| compound | symmetry | system | theory | remark | result | expt. |
|---|---|---|---|---|---|---|
| rhombohedral Li$_2$ZrCl$_6$ (lithium zirconium chloride) | R$\bar{3}$, No. 148 | - | HISS+SOC | - | calculated bandgap 5.64 eV | - |
| trigonal LiCu$_3$SSe | P3m1, No. 156 | - | LDA | - | atomic volume 18.8 Å³/atom | - |
| rhombohedral InAl$_4$N$_5$ | R$\bar{3}$m, No. 166 | (0001)-plane biaxial strain: -1.6% | r2SCAN | - | lattice strain Δd/d$_0$ of the (0001) planes 0.385 % | - |
| tetragonal Pd$_5$GaP | P4/mmm, No. 123 | - | HSE06 | - | atomic volume 14.7 Å³/atom | - |
| hexagonal SrAg$_3$Ga$_2$ | P6/mmm, No. 191 | - | LDA | - | E$_{form}$ -0.28 eV per atom | - |
| orthorhombic Pb$_2$Mg$_2$S$_3$Se | Pmm2, No. 25 | - | HSE06 | without LO-TO splitting | highest-frequency Γ mode without LO–TO splitting 338 cm-1 | - |
| HgZn4STe4 | R3m | +1% uniaxial strain along [1-100], other dimensions held | Stillinger-Weber (force field) | without LO-TO splitting | highest-frequency Γ mode without LO–TO splitting 391 cm-1 | - |
| hexagonal AgAl$_4$ | P$\bar{6}$m2, No. 187 | - | MS1 | - | density of electronic states g(E) within roughly 0.2 eV on either side of the Fermi level 0.392 states/eV per atom | - |
| orthorhombic Rb$_2$Li$_2$TeSe | Imma, No. 74 | under uniaxial strain of +1% in the [001] direction | PBEsol | - | softest optical mode frequency at q = 0 (negative if unstable) 55.53 cm-1; average electronic part of the relative permittivity 4.410; polarization-averaged long-wavelength refractive index 2.100 | - |
| monoclinic Y$_4$InGa$_3$Se$_2$ | Pm, No. 6 | - | LDA | doubtful: it includes the strain energy of another functional's geometry | mixing energy relative to Y$_2$Ga$_2$Se and Y$_2$In$_2$Se in the R$\bar{3}$m structure 12.03 meV/atom | - |
| CsClF | I4/mmm | - | r2SCAN | - | cell length a 4.257 angstrom; unit-cell parameter c 19.04 angstrom; volumetric mass density 3.608 g/cm3; average nearest-neighbor distance 2.477 angstrom | - |
| trigonal BaGaSb | P3m1, No. 156 | - | mTASK | - | electron effective mass 0.22 m0 | - |
| tetragonal Cs$_2$SrCaI$_2$Br$_4$ | I4/mmm, No. 139 | - | HSE06 | - | softest optical mode frequency at q = 0 (negative if unstable) -29.30 cm-1 | - |
| La2Pt2Zn | Immm | - | HSE06 | - | incompressibility 96 GPa | - |
| rhombohedral Ca$_4$P$_2$ClI | R$\bar{3}$m, No. 166 | - | r2SCAN+D3(BJ)-ATM | - | atomic volume 27.1 Å³/atom | - |
| rhombohedral ZnCd$_5$Te$_6$ | R3, No. 146 | - | MACE-MPA-0+D3(BJ) (machine-learned potential) | - | E$_{form}$ -0.36 eV per atom | - |
| cubic Sc$_6$SiGeC$_2$ | Fm$\bar{3}$m, No. 225 | - | HSE03 | without LO-TO splitting | highest-frequency Γ mode without LO–TO splitting 587 cm-1 | - |
| orthorhombic V$_5$Si | Cmmm, No. 65 | - | PBEsol | - | incompressibility 203 GPa | - |
| cinnabar-type cadmium telluride | P3$_1$21, No. 152 | under uniaxial strain of -0.5% in the [1$\bar{1}$00] direction | DD-RSH-CAM | - | calculated minimum direct energy gap 1.084 eV | unstrained CdTe (zinc blende, F-43m): band gap = 1.5 eV |
| monoclinic Ti$_2$TeSe$_5$ | Pm, No. 6 | - | r2SCAN | doubtful: it includes the strain energy of another functional's geometry | E$_{form}$ -0.88 eV per atom | - |
| trigonal V$_6$N | P$\bar{3}$1m, No. 162 | - | HSE06 | without LO-TO splitting | highest-frequency Γ mode without LO–TO splitting 691 cm-1 | - |
| wurtzite cadmium sulfide | - | - | HISS | - | calculated bandgap 2.67 eV | band gap = 2.4 eV (295 K) |
| tetragonal MgCd$_4$Te$_5$ | I$\bar{4}$, No. 82 | - | LDA | doubtful: it includes the strain energy of another functional's geometry | E$_{form}$ -0.46 eV per atom | - |
| monoclinic In$_5$P$_2$As$_2$Sb | Cm, No. 8 | - | r2SCAN+D3(BJ)-ATM | - | E$_{form}$ -0.32 eV per atom | - |
| triclinic AgAuCd$_2$Ga$_2$Te$_6$ | P1, No. 1 | - | r2SCAN+D4 | - | atomic volume 31.6 Å³/atom | - |
| trigonal BaZnO$_2$ (barium zincate) | P3$_1$21, No. 152 | under uniaxial strain of -1% in the [1$\bar{1}$00] direction | HSE06 | without LO-TO splitting | highest-frequency Γ mode without LO–TO splitting 633 cm-1 | - |
| monoclinic AgCu$_2$Al$_2$ | Cm, No. 8 | - | r2SCAN | - | atomic volume 13.9 Å³/atom | - |
| rhombohedral Ca$_2$Co$_3$Ag | R$\bar{3}$m, No. 166 | - | HSE06 | - | softest optical mode frequency at q = 0 (negative if unstable) 100.7 cm-1 | - |
| Mg3ZnSi2 | Pn-3m | - | r2SCAN+D4 | - | E$_{form}$ -0.12 eV per atom | - |
| B1 hafnium nitride | - | +3.6% shear deformation between [001] and [110] | vdW-DF3-opt2 | - | density of electronic states g(E) within roughly 0.2 eV on either side of the Fermi level 0.301 states/eV per atom; mean Fermi speed 10.80 10⁵ m/s; ΔE vs. the undeformed cell 5.791 meV/atom; τ 4.322 GPa | - |
| ZrWVN2 | Cc | - | MACE-MPA-0 (machine-learned potential) | - | incompressibility 236 GPa | - |
| orthorhombic Ba$_3$CaO$_4$ | Cmmm, No. 65 | - | B3LYP | - | calculated bandgap 3.61 eV | - |